Simulation summary

MACE-MPA-0+D3(BJ) (machine-learned potential) predicts that Cs2PbZn2O4 (No. 12) has a formation energy per atom of -1.38 eV atom⁻¹.

GAM predicts that Mg2CdBN3 (No. 194) has a lowest ω_opt(Γ) (< 0 if imaginary) of 72.77 1/cm.

HSE06+D3 predicts that AsCl2Br (No. 1) (at 6 GPa) has a calculated energy gap of 2.35 eV.

optB88-vdW gives Ta2WNb2 (No. 107) a density of states within about 0.2 eV of the Fermi energy of 1.163 states/eV per atom.

PBEsol predicts that BaYB2O6 (No. 148) (remark: without LO-TO splitting) has a top zone-centre optical mode of 1234 1/cm.

PBEsol predicts that GaSc2Al3N6 (No. 156) has a Voigt–Reuss–Hill shear modulus of 161.2 GPa, a Hill-averaged Young's modulus of 393.9 GPa, an elastic stiffness c11 of 482.4 GPa, an elastic stiffness c12 of 131.6 GPa and an elastic stiffness c13 of 87.93 GPa.

PBEsol gives MnB4 (Pnnm) (remark: without LO-TO splitting) a top zone-centre optical mode of 967 1/cm.

HSE03 gives Ir2MgAl (P4/mmm) an elastic stiffness c13 of 121.9 GPa, an elastic stiffness c33 of 309.8 GPa, an elastic stiffness c44 of 128.2 GPa, a ν (Hill average) of 0.247, a speed of sound (longitudinal, polycrystalline) of 5.247 km s⁻¹ and an isotropic aggregate VS of 3.041 km s⁻¹.

r2SCAN predicts that BaMg2N2 (P-3m1) (at 6 GPa) has a volume change of -5.558 %.

MS-PBEl gives CaCu3B2 (No. 191) a formation energy per atom of 0.20 eV atom⁻¹.

LDA predicts that ordered Mg0.4Cd0.2Zn0.4Te (No. 160) has a calculated energy gap of 1.16 eV.

PBEsol predicts that Li2CdSiSe2STe (Cm) (+1.6% biaxial strain in the (001) plane) has a calculated energy gap of 1.47 eV.